{"compound": "Ni2CuAl4", "space_group": "#12", "system": "Pd_Ni defect (site 2 of 2), 12.5% Pd doping", "method": "GGA-PBEsol", "density of states within about 0.4 eV of the Fermi level [states/eV per atom]": 0.305}
{"compound": "RbNa2Au3Bi2", "space_group": "R-3m", "method": "GGA-PBEsol", "shear modulus (Hill average) [GPa]": 14.46, "Young's modulus (Hill average) [GPa]": 36.65, "elastic constant C11 [GPa]": 49.50, "elastic constant C12 [GPa]": 25.89, "elastic constant C13 [GPa]": 16.95, "elastic constant C33 [GPa]": 29.85}
{"compound": "AgBi2S3F", "space_group": "#11", "method": "r²SCAN", "mean electron mass [electron masses]": 0.49}
{"compound": "LiH2SeI", "space_group": "Pmma", "system": "As substituting for Se, 1 in 8", "method": "HSE06", "remark": "doubtful: it includes the strain energy of another functional's geometry", "substitution energy [eV]": 1.47}